Calculations on hafnium (Hf) [P63/mmc, No. 194] (under uniaxial tension along [2-1-10], all other stress components relaxed) with r²SCAN yield a transverse strain ε_[0001] under an applied tensile strain of 8.1% of -2.5 %, a transverse strain ε_[0001] under an applied tensile strain of 8.8% of -2.9 % and a transverse strain ε_[0001] under an applied tensile strain of 10% of -3.5 %.

Calculations on Sn on Mg's site in MgAl2O4 spinel [Fd-3m] (in the growth that favours it most, with chemical potentials relative to the elements of 0 eV for Sn and -3.44 eV for Mg) with r2SCAN with HSE06 band edges (remark: not checked against measurements) yield a formation energy in the +2 charge state with the Fermi level at the valence band maximum of -5.43 eV, a formation energy in the +1 charge state with the Fermi level at the valence band maximum of -1.38 eV, a formation energy in the 0 charge state with the Fermi level at the valence band maximum of 3.23 eV and a midgap formation energy of 1.75 eV.

Calculations on a parallel WSi2N4 bilayer with the top layer sliding from AbBcBbA BcCaCcB to AbBcBbA CaAbAaC stacking (out-of-plane pressure of 8 GPa, stacking labeled bottom to top, anions in uppercase) with r2SCAN+rVV10 (remark: not checked against measurements) yield a shear domain wall energy (Frenkel-Kontorova model) of 2.933 eV/nm, a tensile domain wall energy (Frenkel-Kontorova model) of 4.888 eV/nm and a width of a tensile domain wall in the Frenkel–Kontorova model of 7.00 nm.

Calculations on an O atom (bonded to 4 In; to 3 In without the defect; 3.74 Å from the defect) at interstitial H (charge -1; as a hydroxyl; nearest metals In at 2.6 Å, In at 2.7 Å, In at 2.9 Å, In at 3.2 Å and In at 3.2 Å) in amorphous In2O3 with r²SCAN (remark: such values missed their lab check; a learned potential made the glass; metals trap two of the electrons, and in HSE06 such forms are almost never as stable as charge +1; includes a lasting rearrangement of the glass) yield a ¹⁷O QCC (C_Q) of 4.07 MHz and a quadrupolar asymmetry parameter ηQ of 0.28.

With r2SCAN ΔSCF, we obtain for the nearest metal to an H on metal at an O vacancy holding one H (charge +1) in amorphous In-Ga oxide (In:Ga = 1:1) (remark: not checked against measurements; a learned potential made the glass; without the cell's charged background, about 0.2 eV higher per unit of positive charge; some sites include a lasting rearrangement of the glass) a mean Ga 2p core-level binding-energy shift over 17 Ga sites (relative to the Ga mean in the defect-free film) of 0.16 eV, a lower end of the range of Ga 2p binding-energy shifts ΔEb at 17 Ga sites (zero at the Ga mean of the film without defects) of -0.26 eV, a Ga 2p core-level binding energy shift relative to the Ga average in the defect-free film (maximum over 17 sites where the atom is Ga) of 0.82 eV, a mean Ga 2p binding-energy shift of the 10 sites coordinated by 3 O and 1 H, referenced to the mean for Ga in the defect-free film of 0.18 eV and a mean Ga 2p binding-energy shift of the 7 sites coordinated by 4 O and 1 H, referenced to the mean for Ga in the defect-free film of 0.13 eV.

With r²SCAN, we obtain for an O atom (bonded to 3 Ga; 3.33 Å from the defect) at an O vacancy (charge 0; the missing O was bonded to 1 In, 1 Ga and 1 Zn; nearest metals In at 2.3 Å, Zn at 2.3 Å, Ga at 2.6 Å, Ga at 2.6 Å and Zn at 3.2 Å) in amorphous mixed oxide of indium, gallium and zinc in the atomic proportions 1:4:1 (remark: such values missed their lab check; a learned potential made the glass; it may ionize in a larger cell; includes a lasting rearrangement of the glass) a ¹⁷O QCC (C_Q) of 3.61 MHz and a quadrupolar asymmetry parameter ηQ of 0.73.

Calculations on the reactant-side complex (gas-phase oxidative addition, Mo(CH2CHCHCH2)2 + H2O → MoH(CH2CHCHCH2)2(OH)) (triplet electronic state) with PBE0-D3(BJ)//ωB97X-D3(BJ) (remark: not checked against measurements) yield a H_rel (298 K, separated reactants as zero) of -26.1 kJ mol⁻¹.

Calculations on the H2O2 + chlorinated monoclinic HfO2(-111) system with 2.3 terminal and 6.9 bridging Cl per nm² (adsorbed as the whole molecule, 0.76 per square nanometre) with ωB97M-V//r2SCAN+rVV10 (remark: not checked against measurements) yield an adsorption energy, negative when adsorption is favourable of -0.42 eV.